First-principles data

Q: What does r2SCAN+SOC give for Pd2Tl [Pnma] (r2SCAN structure, axes b < a < c)?
A: The average carrier speed at the Fermi level is 6.38 ×10⁵ m/s.

Task: estimate the rev-vdW-DF2 result for the surface reaction CH2(ads) + O(ads) → CH(ads) + OH(ads) on Mo(321).
Answer: C-H bond length in the transition state (breaking bond) 1.42 angstrom, H-O bond length in the transition state (forming bond) 1.25 angstrom, imaginary frequency of the transition state (magnitude, rigid slab) 1461 cm-1, Q_ads^TS (Bader, net) -1.71 e and ZPE correction to the forward barrier -0.11 eV